Simulation summary

According to HSE06, As₄P₇ (C2/c) has a calculated E_g of 1.42 eV.
According to r2SCAN, CuBe₂GaTe₄ (copper beryllium gallium telluride) (I4̄) has an enthalpy of formation of -0.39 eV atom⁻¹.
According to r2SCAN, Pt5SnSb (P4/mmm) has an enthalpy of formation of -0.34 eV atom⁻¹.
According to r2SCAN, the (201) facet of potarite (PdHg) has a specific surface energy of 0.96 J/m2.
At the r2SCAN, against HSE06's band edges level, a H interstitial (Hᵢ) in LiGaZrSn₂Ta₂O₁₃ (P2₁) shows a donor level below the CBM of 0.70 eV, an acceptor level above the VBM of 4.65 eV, a depth of the defect's deepest level from the nearer band edge of 0.70 eV and a formation energy of interstitial H⁺ with the Fermi level at the valence band maximum (H₂ gas reference) of -2.90 eV.
At the r2SCAN level, NaMgP (sodium magnesium phosphide) (P4/nmm) shows an enthalpy of formation of -0.77 eV atom⁻¹.
At the r2SCAN level, KBa₂O(PO₄) (I4/mcm) shows a compression modulus of 65 GPa.
At the r2SCAN level, Sr₈Ru₁₅As₁₆ (strontium ruthenium arsenide) (P4̄m2) shows a shear modulus G of 42 GPa and a Young's modulus (Y) of 106 GPa.
At the r2SCAN level, BaCa(O₂)₂ (P2₁/c) shows a calculated E_g of 2.74 eV.
According to r2SCAN+rVV10, MoGa₆Al₇Sb₇As₇ (R3) has a mean atomic volume of 25.9 Å³ per atom.
At the r2SCAN level, PtW₂N₃ (platinum tungsten nitride) (P6̄m2) shows an enthalpy of formation of -0.44 eV atom⁻¹.
At the r2SCAN level, the (101̄7) facet of Mg₁₅BeO₁₆ (magnesium beryllium oxide) (R3m) (remark: perhaps lowered by a distortion) shows a specific surface energy of 1.61 J/m2.